According to r²SCAN, Cu_i at a pure-edge threading dislocation with b = 1/3⟨11-20⟩ in hexagonal O1 Zn1 (space group No. 186) (Burgers vector 1/3⟨11-20⟩, line along [0001], glide plane (1-100), core structure: 8 ring, one defect per 10.4 Å of line) has a Cu nearest-neighbour distance at the dislocation core (q = +1) of 1.78 Å, a Löwdin atomic charge of Cu at the dislocation core (defect charge state +1) of 0.62 e, a lowest-energy site to core center distance (q = +1) of 3.2 Å and an excess Voronoi volume of its most stable site in the clean dislocation core, for charge state +1 of 0.3 %.

At the r²SCAN level, interstitial Cu at the Cd core of the 30° Shockley partial in CdTe (space group F-43m) (Burgers vector 1/6⟨112⟩, line along ⟨110⟩, glide plane (111), core structure: glide set, unreconstructed, one defect per 18.5 Å of line) shows a Cu nearest-neighbour distance at the dislocation core (q = +1) of 2.61 Å, a Löwdin atomic charge of Cu at the dislocation core (defect charge state +1) of 0.50 e, a lowest-energy site to core center distance (q = +1) of 13.1 Å and an excess Voronoi volume of its most stable site in the clean dislocation core, for charge state +1 of -0.2 %.

According to r²SCAN, Cu on Si's site at the 90° Shockley partial in Si (space group Fd-3m) (Burgers vector 1/6⟨112⟩, line along ⟨110⟩, glide plane (111), core structure: glide set, with the double-period reconstruction, one defect per 15.4 Å of line) has a d_min(Cu–X) in bulk, X = any neighboring atom, charge state -1 of 2.28 Å and a Löwdin atomic charge on Cu in the bulk (q = -1) of 0.78 e.